Na32Mn7TaO32 (P1)
functional: r2SCAN+U
calculated VBM–CBM gap: 0.65 eV

AlTaBr8 (Cmcm)
functional: an optimally tuned hybrid with spin-orbit coupling
calculated VBM–CBM gap: 4.48 eV

Sr2NdBiO6 (P2_1/c)
functional: hybrid DFT (HSE06)
remark: 4f levels left out
calculated lowest direct bandgap: 3.87 eV
calculated energy gap including spin-orbit interaction: 3.56 eV

AgMg2InSe4 (Pmn21)
functional: hybrid DFT (HSE06)
calculated VBM–CBM gap: 2.23 eV